Computed values

EAM (force field) predicts that PtPd6Ag2 (C2/m) has a B0 of 164 GPa. HSE06 gives a neutral vacancy on the O sublattice (V_O) (site 9 of 10) in In2SiO5 (P-1, No. 2) (32 atoms per supercell) a mean outward relaxation of the nearest neighbours around the defect of -0.060 Å and a maximum atomic displacement in the host lattice of 0.590 Å. HSE06 predicts that the (001) face of RbHgSbSe3 (P2_1/c, No. 14) (8.4 Å thick film) has a nearest-neighbor distance averaged over all atoms of 2.682 Å, a film thickness measured between the outermost atomic centers of 8.992 Å and a shortest nearest-neighbor distance of 2.435 Å. PBEsol predicts that Cs2LiCdF6 (Fm-3m, No. 225) has a B0 of 40 GPa. TASK gives the (001) face of HfTa4C5 (tetratantalum hafnium pentacarbide) (I4/m, No. 87) (8.9 Å thick film) a WF of 2.8 eV. r2SCAN predicts that the (100) surface of Hf4NiGe (I422) (9.7 Å film) has a surface energy per unit area of 2.3 J m-2. r2SCAN predicts that a neutral vacancy on the Si sublattice (V_Si) (site 3 of 12) in SnGe3Si12 (Cm, No. 8) (48 atoms per supercell) (remark: doubtful: the moment doesn't fit the electron count, so bands are partly filled on this k-mesh) has a M_tot per cell of 1.107 μ_B and a largest on-site spin moment of 0.200 μ_B. MACE-MPA-0+D3(BJ) (machine-learned potential) gives Mg3Zn3Se4O2 (R32, No. 155) an enthalpy of formation of -1.0 eV/atom. HSE06 gives Hg7SeTe6 (Cm, No. 8) a theoretical ε(lowest unoccupied) − ε(highest occupied) of 0.019 eV. N12 predicts that the (001) face of Cd4HgO5 (I4/m, No. 87) (9.4 Å thick film) has a theoretical bandgap of 0.0 eV. r2SCAN predicts that a neutral vacancy on the As sublattice (V_As) (3-fold site) in AlB5P4As2 (P3m1, No. 156) (pure-element reservoirs, 36-atom supercell) has a formation enthalpy of 2.7 eV. HSE06 gives wolframite-type ScTaO4 (P2/c) a mean atomic volume of 12 Å³ per atom. LDA gives a 2D sheet of Zr3TiS8 (R-3m, No. 166) (1 monolayer) a theoretical Eg^dir of 0.531 eV. PET-OMat-S (machine-learned potential) predicts that Sc5S6 (C2/m) has a G_VRH of 52.65 GPa, a Young's modulus (Voigt–Reuss–Hill average) of 129.7 GPa, a Poisson's ratio (Hill) of 0.232, a longitudinal sound velocity vl (polycrystalline) of 6.762 km/s, a transverse elastic wave velocity in the polycrystal of 3.997 km/s and a θD from elastic constants of 493.1 K. PBEsol gives BeCd2HgTe4 (I-42m, No. 121) (remark: doubtful) a static relative permittivity of 14. BLYP gives the (10-11) face of V4C3 (R-3m, No. 166) (12.5 Å thick film) a density of states within about 0.2 eV of the Fermi energy of 0.578 states/eV per atom. HSE06 predicts that Heusler TiCo2Al (Fm-3m) (remark: doubtful: the average over energy may be far from the value at the Fermi level itself, and can even change the other way) has a spin polarization near the Fermi level of 51.68 %. LDA gives Ti2TaMo2 (R-3m, No. 166) a density of states within about 0.2 eV of the Fermi energy of 1.123 states/eV per atom. HSE12s gives the (100) face of Ag2HgGeTe4 (I-42m, No. 121) (15.8 Å thick film) an ionization potential of 5.9 eV. r2SCAN+D3(BJ)-ATM gives a neutral Ru-on-Si antisite (Ru_Si) in Sc4Ru3Si (P4/mmm, No. 123) (pure-element reservoirs, 32-atom supercell) a formation enthalpy of 0.7 eV. PBEsol predicts that the (0001) face of FeCuO3 (R-3, No. 148) (13.6 Å thick film) (remark: not the ground state) has a largest on-site spin moment of 1.880 μ_B. HSEsol predicts that an Ag substitutional on Mn (Ag_Mn) in NaCl-type manganese mononitride (sublattice concentration 1/16) (remark: not the ground state) has a density of states within about 0.4 eV of the Fermi energy of 0.201 states/eV per atom, a spin polarization near the Fermi level of 92.52 %, a M_tot per cell of 58 μ_B and a largest on-site spin moment of 3.816 μ_B. B3LYP predicts that CdAl4P4Se (R3m) has a theoretical largest spacing between adjacent energy levels near the Fermi level of 2.927 eV and a theoretical ε(lowest unoccupied) − ε(highest occupied) of 2.927 eV. LDA predicts that the (110) face of Mg3Sc4Al (P4/mmm, No. 123) (12.3 Å thick film) (remark: doubtful: it includes the strain energy of another functional's geometry) has a surface energy per unit area of 1.4 J m-2.